Calculated properties

- HfSSe (P2$_1$/m), two-dimensional structure, 1 layer thick: WC EA 5.08 eV